Calculated properties

formula	case	theory	remark	¹⁷O quadrupole coupling constant (C_Q) [MHz]
amorphous InGaZnO4 (cooled at 270 K/ps)	O atom (bonded to 2 In and 1 Ga; to 2 In, 1 Ga and 1 Zn without the defect; 2.37 Å from the defect) at interstitial H (charge -1; as H on metal; nearest metals Zn at 1.6 Å, In at 1.8 Å, Ga at 2.5 Å, Zn at 3.0 Å and In at 3.2 Å)	LAK on r2SCAN geometries	such values missed their lab check; a learned potential made the glass; usually not the lowest form at this charge	5.44